PBEsol run on Cs₆ZnSnTe₆ (Cm) finished: average distance from the Te site to its first coordination shell = 2.733 Å
PBE+D3(BJ) run on Bi₄O₃Te₃ (C2) finished: average distance from the Te site to its first coordination shell = 3.059 Å
PBE+D3(BJ) run on Hg₂ZnTe₃ (C2) finished: average distance from the Te site to its first coordination shell = 2.717 Å
r2SCAN+D3(BJ) run on BiTe₂ (C2/m) finished: average distance from the Te site to its first coordination shell = 2.998 Å
r2SCAN run on GaAlTe₃ (C2/m) finished: average distance from the Te site to its first coordination shell = 2.747 Å
PBEsol run on BiPTa2O4Te4 (Cm) finished: average distance from the Te site to its first coordination shell = 2.705 Å
PBEsol run on Mg₂GeO₂Te₂ (Cm) finished: average distance from the Te site to its first coordination shell = 2.637 Å
PBEsol run on In₆Te₇ (P2₁/m) finished: average distance from the Te site to its first coordination shell = 2.991 Å
r2SCAN+D3(BJ) run on VTe₄ (C2/c) finished: average distance from the Te site to its first coordination shell = 2.687 Å